Calculated properties

* amorphous gallium-zinc oxide (2:1 Ga:Zn), Zn atom (neighbours O at 1.86, 1.88 and 1.91 Å; nearest metal Ga at 3.10 Å; 2.3 Å from the defect) at an O vacancy (charge +1; the missing O was bonded to 2 Ga and 1 Zn; nearest metals Ga at 1.7 Å, Zn at 2.3 Å, Ga at 3.1 Å, Ga at 3.3 Å and Ga at 3.4 Å): r²SCAN (remark: not checked against measurements; a learned potential made the glass; it may ionize in a larger cell; the isotropic part lacks core polarization; this form is never the stable one in HSE06) isotropic ⁶⁷Zn hyperfine coupling 13.0 MHz, principal ⁶⁷Zn hyperfine value (smallest in size) 10.9 MHz, principal ⁶⁷Zn hyperfine value (middle in size) 12.1 MHz, principal ⁶⁷Zn hyperfine value (largest in size) 15.9 MHz
* amorphous gallium-zinc oxide (1:1 Ga:Zn), Zn atom (neighbours O at 1.90, 1.92 and 1.93 Å; nearest metal Ga at 3.20 Å; 2.56 Å from the defect) at an O vacancy holding one H (charge 0; as H on metal; the missing O was bonded to 2 Ga and 2 Zn; nearest metals Zn at 1.8 Å, Ga at 2.1 Å, Zn at 2.6 Å, Ga at 2.8 Å and Zn at 3.1 Å): HSE06 on r2SCAN geometries (remark: not checked against measurements; a learned potential made the glass; it may ionize in a larger cell; the isotropic part lacks core polarization; this form is never the stable one in HSE06) isotropic ⁶⁷Zn hyperfine coupling 87.1 MHz, principal ⁶⁷Zn hyperfine value (smallest in size) 86.0 MHz, principal ⁶⁷Zn hyperfine value (middle in size) 86.2 MHz, principal ⁶⁷Zn hyperfine value (largest in size) 89.1 MHz
* amorphous 4:2:3 indium-gallium-zinc oxide, Zn atom (neighbours O at 1.89, 2.00, 2.02 and 2.03 Å; nearest metal Zn at 2.76 Å; 5.36 Å from the defect) at an O vacancy holding one H (charge 0; as H on metal; the missing O was bonded to 2 In and 2 Zn; nearest metals In at 1.9 Å, Zn at 2.2 Å, In at 2.3 Å, Zn at 2.3 Å and In at 3.3 Å): HSE06 on r2SCAN geometries (remark: not checked against measurements; a learned potential made the glass; the isotropic part lacks core polarization; this form is never the stable one in HSE06) isotropic ⁶⁷Zn hyperfine coupling 6.9 MHz, principal ⁶⁷Zn hyperfine value (smallest in size) 6.4 MHz, principal ⁶⁷Zn hyperfine value (middle in size) 6.6 MHz, principal ⁶⁷Zn hyperfine value (largest in size) 7.7 MHz
* amorphous gallium-zinc oxide (1:2 Ga:Zn), Zn atom (neighbours O at 1.92, 1.95 and 2.04 Å; nearest metal Zn at 2.66 Å; 1.81 Å from the defect) with the most spin in its sphere at an O vacancy holding one H (charge 0; as H on metal; the missing O was bonded to 4 Zn; nearest metals Zn at 1.5 Å, Zn at 1.6 Å, Zn at 1.8 Å, Zn at 2.4 Å and Zn at 3.5 Å): r²SCAN (remark: not checked against measurements; a learned potential made the glass; the isotropic part lacks core polarization; this form is never the stable one in HSE06) isotropic ⁶⁷Zn hyperfine coupling 368 MHz, principal ⁶⁷Zn hyperfine value (smallest in size) 354 MHz, principal ⁶⁷Zn hyperfine value (middle in size) 358 MHz, principal ⁶⁷Zn hyperfine value (largest in size) 391 MHz
* amorphous gallium-zinc oxide (1:5 Ga:Zn), Zn atom (neighbours O at 1.92, 1.94, 1.98 and 2.21 Å; nearest metal Zn at 2.82 Å; 5.4 Å from the defect) at an O vacancy holding one H (charge 0; as H on metal; the missing O was bonded to 4 Zn; nearest metals Zn at 1.9 Å, Zn at 2.0 Å, Zn at 2.1 Å, Zn at 2.4 Å and Zn at 3.6 Å): HSE06 on r2SCAN geometries (remark: not checked against measurements; a learned potential made the glass; the isotropic part lacks core polarization; this form is never the stable one in HSE06) isotropic ⁶⁷Zn hyperfine coupling 10.5 MHz, principal ⁶⁷Zn hyperfine value (smallest in size) 10.0 MHz, principal ⁶⁷Zn hyperfine value (middle in size) 10.0 MHz, principal ⁶⁷Zn hyperfine value (largest in size) 11.6 MHz
* amorphous Ga-Zn oxide (Ga:Zn = 5:1), Zn atom (neighbours O at 1.90, 1.93, 1.95 and 2.36 Å; H at 1.74 Å; nearest metal Ga at 2.96 Å; 1.74 Å from the defect) at an O vacancy holding two H (charge +1; as two H on metals; the missing O was bonded to 2 Ga and 1 Zn; nearest metals Ga at 1.8 Å, Ga at 2.2 Å, Zn at 2.3 Å, Ga at 2.9 Å and Ga at 3.2 Å): r²SCAN (remark: a learned potential made the glass; the structure isn't a minimum in HSE06; the isotropic part lacks core polarization; this form is never the stable one in HSE06) isotropic ⁶⁷Zn hyperfine coupling -42.6 MHz, principal ⁶⁷Zn hyperfine value (smallest in size) -16.7 MHz, principal ⁶⁷Zn hyperfine value (middle in size) -52.9 MHz, principal ⁶⁷Zn hyperfine value (largest in size) -58.2 MHz
* amorphous indium-zinc oxide (1:2 In:Zn), Zn atom (neighbours O at 1.90, 1.91 and 1.94 Å; nearest metal In at 2.97 Å; 1.89 Å from the defect) at an O vacancy with one H 2.0 Å away (charge 0; as H on metal; the missing O was bonded to 2 In and 2 Zn; the metals nearest to the vacant site are Zn at 1.9 Å, In at 2.0 Å, In at 2.2 Å, Zn at 3.0 Å and Zn at 3.3 Å): LAK on r2SCAN geometries (remark: not checked against measurements; a learned potential made the glass; it may ionize in a larger cell; the isotropic part lacks core polarization; this form is never the stable one in HSE06) isotropic ⁶⁷Zn hyperfine coupling 56.0 MHz, principal ⁶⁷Zn hyperfine value (smallest in size) 48.3 MHz, principal ⁶⁷Zn hyperfine value (middle in size) 50.6 MHz, principal ⁶⁷Zn hyperfine value (largest in size) 69.1 MHz
* amorphous In-Zn oxide (In:Zn = 1:5), Zn atom (neighbours O at 1.97, 2.00 and 2.02 Å; nearest metal Zn at 2.72 Å; 1.91 Å from the defect) with the most spin in its sphere at an O vacancy with one H 2.1 Å away (charge 0; as H on metal; the missing O was bonded to 4 Zn; the metals nearest to the vacant site are Zn at 1.9 Å, Zn at 2.0 Å, Zn at 2.1 Å, Zn at 2.4 Å and Zn at 2.7 Å): r²SCAN (remark: not checked against measurements; a learned potential made the glass; it may ionize in a larger cell; the isotropic part lacks core polarization; this form is never the stable one in HSE06) isotropic ⁶⁷Zn hyperfine coupling 302 MHz, principal ⁶⁷Zn hyperfine value (smallest in size) 293 MHz, principal ⁶⁷Zn hyperfine value (middle in size) 294 MHz, principal ⁶⁷Zn hyperfine value (largest in size) 317 MHz
* amorphous 2:1:3 indium-gallium-zinc oxide, Zn atom (neighbours O at 1.88 and 1.94 Å; H at 1.66 Å; nearest metal Zn at 2.87 Å; 1.66 Å from the defect) at an O vacancy with one H 3.0 Å away (charge 0; as H on metal; the missing O was bonded to 2 In and 2 Zn; the metals nearest to the vacant site are In at 1.8 Å, Zn at 2.1 Å, Zn at 2.1 Å, Zn at 2.5 Å and Zn at 3.4 Å): LAK on r2SCAN geometries (remark: not checked against measurements; a learned potential made the glass; the structure isn't a minimum in HSE06; the isotropic part lacks core polarization; this form is never the stable one in HSE06) isotropic ⁶⁷Zn hyperfine coupling 46.3 MHz, principal ⁶⁷Zn hyperfine value (smallest in size) 38.8 MHz, principal ⁶⁷Zn hyperfine value (middle in size) 42.1 MHz, principal ⁶⁷Zn hyperfine value (largest in size) 57.9 MHz
* amorphous 1:3:6 indium-gallium-zinc oxide, Zn atom (neighbours O at 1.94, 1.97, 1.98, 2.16 and 2.37 Å; nearest metal Zn at 2.91 Å; 4.36 Å from the defect) at an O vacancy holding one H (charge 0; as H on metal; the missing O was bonded to 1 In, 1 Ga and 2 Zn; nearest metals Ga at 1.9 Å, Zn at 2.0 Å, Zn at 2.3 Å, In at 2.8 Å and Ga at 3.6 Å): LAK on r2SCAN geometries (remark: not checked against measurements; a learned potential made the glass; it may ionize in a larger cell; the isotropic part lacks core polarization; this form is never the stable one in HSE06) isotropic ⁶⁷Zn hyperfine coupling 22.3 MHz, principal ⁶⁷Zn hyperfine value (smallest in size) 21.0 MHz, principal ⁶⁷Zn hyperfine value (middle in size) 21.3 MHz, principal ⁶⁷Zn hyperfine value (largest in size) 24.5 MHz
* amorphous InGaZnO4, Zn atom (neighbours O at 1.92, 2.00, 2.01 and 2.02 Å; nearest metal Zn at 2.92 Å; 3.98 Å from the defect) at an O vacancy with one H 2.9 Å away (charge 0; as H on metal; the missing O was bonded to 3 In and 1 Ga; the metals nearest to the vacant site are In at 1.8 Å, In at 2.2 Å, Ga at 2.2 Å, In at 3.4 Å and In at 3.6 Å): HSE06 on r2SCAN geometries (remark: not checked against measurements; a learned potential made the glass; it may ionize in a larger cell; the isotropic part lacks core polarization; this form is never the stable one in HSE06) isotropic ⁶⁷Zn hyperfine coupling 13.3 MHz, principal ⁶⁷Zn hyperfine value (smallest in size) 12.8 MHz, principal ⁶⁷Zn hyperfine value (middle in size) 12.9 MHz, principal ⁶⁷Zn hyperfine value (largest in size) 14.3 MHz
* amorphous indium-zinc oxide (1:1 In:Zn), Zn atom (neighbours O at 1.94, 2.03 and 2.03 Å; H at 1.68 Å; nearest metal In at 2.94 Å; 1.68 Å from the defect) at an O vacancy holding one H (charge 0; as H on metal; the missing O was bonded to 2 In and 1 Zn; nearest metals Zn at 1.9 Å, In at 2.1 Å, In at 2.9 Å, In at 3.2 Å and In at 3.4 Å): LAK on r2SCAN geometries (remark: not checked against measurements; a learned potential made the glass; it may ionize in a larger cell; the isotropic part lacks core polarization; this form is never the stable one in HSE06) isotropic ⁶⁷Zn hyperfine coupling 19.7 MHz, principal ⁶⁷Zn hyperfine value (smallest in size) 18.1 MHz, principal ⁶⁷Zn hyperfine value (middle in size) 18.5 MHz, principal ⁶⁷Zn hyperfine value (largest in size) 22.4 MHz